DFT results

Si₃N₄(0001) (β phase, clean surface), band of the antisymmetric deformation of CH3 bonded to N (4 modes per cell) at the reacting site after the step SiMe3(NMe2) → SiMe3* + NMe2*, cell area 1.5 nm² by r2SCAN+rVV10 (remark: not checked against measurements; the product may have lower forms) → infrared intensity (per cell, field normal to the surface) 17 km/mol